{"formula": "rhombohedral strontium scandium oxide (Sr₃Sc₄O₉)", "sg": "R3", "xc": "r²SCAN", "centre of the most intense infrared absorption band [cm^-1]": 300, "intensity of the strongest IR band [km/mol]": 3493, "combined IR intensity of all vibrational modes [km/mol]": 15474, "wavenumber of the highest-lying longitudinal polar phonon [cm^-1]": 732}
{"formula": "trigonal sodium rhenium oxide (Na₃ReO₅)", "sg": "P3₁21", "xc": "r²SCAN", "centre of the most intense infrared absorption band [cm^-1]": 714, "intensity of the strongest IR band [km/mol]": 1119, "combined IR intensity of all vibrational modes [km/mol]": 4244, "wavenumber of the highest-lying longitudinal polar phonon [cm^-1]": 894}
{"formula": "monoclinic cesium hexachlorotungstate(V)", "sg": "C2/c", "xc": "r²SCAN+U+rVV10 and HSE06", "centre of the most intense infrared absorption band [cm^-1]": 310, "intensity of the strongest IR band [km/mol]": 361, "combined IR intensity of all vibrational modes [km/mol]": 1438, "wavenumber of the highest-lying longitudinal polar phonon [cm^-1]": 358}
{"formula": "trigonal cesium antimony bromide", "sg": "P-3m1", "xc": "r²SCAN+rVV10 and r²SCAN", "centre of the most intense infrared absorption band [cm^-1]": 126, "intensity of the strongest IR band [km/mol]": 859, "combined IR intensity of all vibrational modes [km/mol]": 2394, "wavenumber of the highest-lying longitudinal polar phonon [cm^-1]": 206}
{"formula": "spinel Lu₂MnSe₄", "xc": "r²SCAN+rVV10 and PBEsol+U", "centre of the most intense infrared absorption band [cm^-1]": 135, "intensity of the strongest IR band [km/mol]": 915, "combined IR intensity of all vibrational modes [km/mol]": 1654, "wavenumber of the highest-lying longitudinal polar phonon [cm^-1]": 237}
{"formula": "tetragonal lanthanum molybdenum oxide (La₂MoO₆)", "sg": "I4₁/acd", "xc": "r²SCAN", "centre of the most intense infrared absorption band [cm^-1]": 762, "intensity of the strongest IR band [km/mol]": 2162, "combined IR intensity of all vibrational modes [km/mol]": 8047, "wavenumber of the highest-lying longitudinal polar phonon [cm^-1]": 916}
{"formula": "monoclinic lanthanum yttrium sulfide (LaY₃S₆)", "sg": "P2₁/m", "xc": "r²SCAN", "centre of the most intense infrared absorption band [cm^-1]": 212, "intensity of the strongest IR band [km/mol]": 720, "combined IR intensity of all vibrational modes [km/mol]": 5594, "wavenumber of the highest-lying longitudinal polar phonon [cm^-1]": 359}
{"formula": "monoclinic potassium lutetium tungstate", "sg": "C2/c", "xc": "r²SCAN", "centre of the most intense infrared absorption band [cm^-1]": 599, "intensity of the strongest IR band [km/mol]": 1875, "combined IR intensity of all vibrational modes [km/mol]": 11260, "wavenumber of the highest-lying longitudinal polar phonon [cm^-1]": 944}
{"formula": "tetragonal Sr₂Cu₃O₄Cl₂", "sg": "I4/mmm", "xc": "PBEsol+U", "centre of the most intense infrared absorption band [cm^-1]": 472, "intensity of the strongest IR band [km/mol]": 1878, "combined IR intensity of all vibrational modes [km/mol]": 4819, "wavenumber of the highest-lying longitudinal polar phonon [cm^-1]": 646}
{"formula": "CsCl-type cesium auride", "sg": "Pm-3m", "xc": "r²SCAN", "centre of the most intense infrared absorption band [cm^-1]": 57, "intensity of the strongest IR band [km/mol]": 52.0, "combined IR intensity of all vibrational modes [km/mol]": 52.0, "wavenumber of the highest-lying longitudinal polar phonon [cm^-1]": 74}
{"formula": "orthorhombic zinc selenite", "sg": "Pnma", "xc": "r²SCAN", "centre of the most intense infrared absorption band [cm^-1]": 646, "intensity of the strongest IR band [km/mol]": 680, "combined IR intensity of all vibrational modes [km/mol]": 2928, "wavenumber of the highest-lying longitudinal polar phonon [cm^-1]": 798}
{"formula": "rhombohedral Cu₃Ni(OH)₆Cl₂", "sg": "R-3m", "xc": "r²SCAN+U and HSE06", "centre of the most intense infrared absorption band [cm^-1]": 3437, "intensity of the strongest IR band [km/mol]": 7369, "combined IR intensity of all vibrational modes [km/mol]": 14277, "wavenumber of the highest-lying longitudinal polar phonon [cm^-1]": 3526}
{"formula": "tetragonal Mg₅Te₄S", "sg": "I-4m2", "xc": "r²SCAN+rVV10 and r²SCAN", "centre of the most intense infrared absorption band [cm^-1]": 253, "intensity of the strongest IR band [km/mol]": 932, "combined IR intensity of all vibrational modes [km/mol]": 3005, "wavenumber of the highest-lying longitudinal polar phonon [cm^-1]": 336}
{"formula": "orthorhombic lithium chromium chloride (Li₅CrCl₈)", "sg": "Cmmm", "xc": "r²SCAN+U and HSE06", "centre of the most intense infrared absorption band [cm^-1]": 224, "intensity of the strongest IR band [km/mol]": 765, "combined IR intensity of all vibrational modes [km/mol]": 3980, "wavenumber of the highest-lying longitudinal polar phonon [cm^-1]": 398}
{"formula": "3R-zirconium dichloride", "xc": "r²SCAN+rVV10 and r²SCAN", "centre of the most intense infrared absorption band [cm^-1]": 258, "intensity of the strongest IR band [km/mol]": 88.8, "combined IR intensity of all vibrational modes [km/mol]": 114, "wavenumber of the highest-lying longitudinal polar phonon [cm^-1]": 351}
{"formula": "Ba6N2Te3", "sg": "R-3c", "xc": "r²SCAN+rVV10 and r²SCAN", "centre of the most intense infrared absorption band [cm^-1]": 316, "intensity of the strongest IR band [km/mol]": 3465, "combined IR intensity of all vibrational modes [km/mol]": 7853, "wavenumber of the highest-lying longitudinal polar phonon [cm^-1]": 389}
{"formula": "triclinic Ag₂OF₃", "sg": "P-1", "xc": "r²SCAN+rVV10 and HSE06", "centre of the most intense infrared absorption band [cm^-1]": 408, "intensity of the strongest IR band [km/mol]": 394, "combined IR intensity of all vibrational modes [km/mol]": 1120, "wavenumber of the highest-lying longitudinal polar phonon [cm^-1]": 559}
{"formula": "monoclinic silver copper fluoride (AgCuF₄)", "sg": "P2₁/c", "xc": "PBEsol+U", "centre of the most intense infrared absorption band [cm^-1]": 507, "intensity of the strongest IR band [km/mol]": 258, "combined IR intensity of all vibrational modes [km/mol]": 1343, "wavenumber of the highest-lying longitudinal polar phonon [cm^-1]": 556}
{"formula": "orthorhombic AlPSe₂S₂", "sg": "P222", "xc": "r²SCAN+rVV10 and r²SCAN", "centre of the most intense infrared absorption band [cm^-1]": 363, "intensity of the strongest IR band [km/mol]": 623, "combined IR intensity of all vibrational modes [km/mol]": 1743, "wavenumber of the highest-lying longitudinal polar phonon [cm^-1]": 591}
{"formula": "triclinic silver copper gold fluoride (Ag₂CuAuF₆)", "sg": "P-1", "xc": "r²SCAN and HSE06", "centre of the most intense infrared absorption band [cm^-1]": 480, "intensity of the strongest IR band [km/mol]": 461, "combined IR intensity of all vibrational modes [km/mol]": 1928, "wavenumber of the highest-lying longitudinal polar phonon [cm^-1]": 550}
{"formula": "BiPtSbO6", "sg": "P-31c", "xc": "r²SCAN", "centre of the most intense infrared absorption band [cm^-1]": 498, "intensity of the strongest IR band [km/mol]": 3265, "combined IR intensity of all vibrational modes [km/mol]": 7442, "wavenumber of the highest-lying longitudinal polar phonon [cm^-1]": 656}
{"formula": "monoclinic RhGeS", "sg": "P2₁", "xc": "r²SCAN", "centre of the most intense infrared absorption band [cm^-1]": 170, "intensity of the strongest IR band [km/mol]": 166, "combined IR intensity of all vibrational modes [km/mol]": 926, "wavenumber of the highest-lying longitudinal polar phonon [cm^-1]": 398}
{"formula": "trigonal cobalt(II) fluorosulfate", "sg": "P-3", "xc": "r²SCAN+U+rVV10 and HSE06", "centre of the most intense infrared absorption band [cm^-1]": 1237, "intensity of the strongest IR band [km/mol]": 3445, "combined IR intensity of all vibrational modes [km/mol]": 5441, "wavenumber of the highest-lying longitudinal polar phonon [cm^-1]": 1339}
{"formula": "rhombohedral BiSiTe₃", "sg": "R-3", "xc": "r²SCAN+rVV10 and r²SCAN", "centre of the most intense infrared absorption band [cm^-1]": 345, "intensity of the strongest IR band [km/mol]": 636, "combined IR intensity of all vibrational modes [km/mol]": 1384, "wavenumber of the highest-lying longitudinal polar phonon [cm^-1]": 354}